Simulation summary

According to HSE06@PBE, a sheet of BiSbTe3 (P2/m) (2 layers) has an electron affinity χ of 4.17 eV.

At the PBE+D3(BJ) level, a 2D sheet of ordered WSe1.5S0.5 (Cm) (1L nanosheet) (remark: doubtful) shows an electron affinity χ of 3.37 eV.

According to HSE06 hybrid DFT, the (010) facet of YScInN3 (Imm2) (film thickness 4.7 Å) has an electron affinity χ of 1.99 eV.

At the GGA-PBE level, a sheet of Ge4Te3Se shows an electron affinity χ of 3.44 eV.

According to HSE06 hybrid DFT, the (11-20) facet of Na6SbBi (P-6m2) (film thickness 13.4 Å) has an electron affinity χ of 3.31 eV.

At the HSEsol level, the (100) facet of ordered Cd0.5Hg0.5Te (Pmn21) (film thickness 4.6 Å) shows an electron affinity χ of 3.29 eV.

At the HSE06@PBE level, the (11-20) facet of InBPSb (P3m1) (film thickness 7.9 Å) shows an electron affinity χ of 3.66 eV.

At the HSE06@PBE level, the (11-20) surface of ferroelectric LiNbO3 (R3c) (7.7 Å film) shows an electron affinity χ of 3.75 eV. As measured, LiNbO3 (R3c) has an electron affinity of 1.5 eV.

At the GGA-PBE level, the (11-20) facet of Be2YN2Br (P-6m2) (film thickness 7.8 Å) (remark: doubtful: the cells may differ in a second way, such as a distortion that only some of them made, so their differences needn't come from the stated change) shows an electron affinity χ of 2.86 eV.

According to r2SCAN+rVV10, a sheet of Bi2InSbTe3Se3 (Cm) (1 layer) (remark: doubtful) has an electron affinity χ of 4.63 eV.

At the GGA-PBEsol level, the (100) facet of ordered Cd0.6Hg0.4Se (I-4m2) (film thickness 8.7 Å) shows an electron affinity χ of 4.59 eV.

At the HSE03 level, Mo_W in a sheet of WS2 (1 of 12 replaced) shows an electron affinity χ of 3.95 eV.

At the GGA-PBE level, the (010) facet of PbCl2-type CaF2 (film thickness 5.5 Å) shows an electron affinity χ of 1.76 eV.

According to GGA-PBEsol, the (11-20) facet of GaAl2P2As (P3m1) (film thickness 5.9 Å) has an electron affinity χ of 5.15 eV.

According to GGA-PBEsol, the (010) facet of ordered InP0.5As0.25Sb0.25 (Cm) (film thickness 8.6 Å) has an electron affinity χ of 3.96 eV.

At the PBEsol+D3 level, the (010) facet of Mg3ZnCd2Te6 (Cm) (film thickness 20.4 Å) shows an electron affinity χ of 3.72 eV.

According to DFT-LDA, a 2D sheet of ordered GaSe0.5S0.5 (R3m) (2-layer-thick film) (remark: doubtful) has an electron affinity χ of 4.49 eV.

According to r2SCAN meta-GGA, the (100) facet of HfSnO4 (Cmmm) (film thickness 10.2 Å) has an electron affinity χ of 5.87 eV.

At the GGA-PBE level, the (010) facet of β-NaFeO2-type MgSiN2 (film thickness 13.0 Å) shows an electron affinity χ of 2.51 eV.

At the rSCAN level, the (110) facet of zinc-blende GaP (film thickness 9.7 Å) shows an electron affinity χ of 4.38 eV. In experiments on it, the electron affinity is 3.45 eV (single crystal, (110) face, cleaved surface, approximate preliminary value, photoemission).

According to r2SCAN meta-GGA, the (11-20) facet of ordered Cd0.5Zn0.5Te (P3m1) (film thickness 13.3 Å) has an electron affinity χ of 3.56 eV.

According to HSE06 hybrid DFT, the (11-20) surface of CuPt-ordered InGaAs2 (R3m) (8.3 Å film) has an electron affinity χ of 3.64 eV.

According to r2SCAN meta-GGA, the (110) surface of Li2SiO3 (Cmc21) (9.3 Å film) has an electron affinity χ of 1.05 eV.

According to RPBE, the (100) facet of ordered Sn0.5Si0.5O2 (P-421m) (film thickness 9.1 Å) has an electron affinity χ of 5.38 eV.

At the PBE0@PBE level, the (100) facet of KLaPdO3 (C2/m) (film thickness 6.5 Å) shows an electron affinity χ of 1.77 eV.

According to HSE06@PBE, the (11-20) facet of Al2CO (P-6m2) (film thickness 6.9 Å) has an electron affinity χ of 2.52 eV.

According to PBE+D3, the (100) facet of ordered AlP0.5As0.5 (P-4m2) (film thickness 17.9 Å) has an electron affinity χ of 4.43 eV.

At the WC level, the (010) facet of InGaAlAs3 (Imm2) (film thickness 10.3 Å) shows an electron affinity χ of 4.15 eV.

At the GGA-PBEsol level, neutral Se_Pt in a sheet of PtSe2 (simulation box of 36 atoms) shows an electron affinity χ of 4.49 eV.

At the r2SCAN meta-GGA level, the (001) facet of rock-salt PbS (film thickness 6.0 Å) shows an electron affinity χ of 2.54 eV. In experiments on PbS (Fm-3m), the electron affinity is 4.6 eV (300 K).

According to r2SCAN meta-GGA, the (10-11) facet of ilmenite-type NaNbO3 (film thickness 13.4 Å) has an electron affinity χ of 2.58 eV.

According to PBE0@PBE, a 2D sheet of 1T-HfS2 (3-layer-thick film) has an electron affinity χ of 4.46 eV.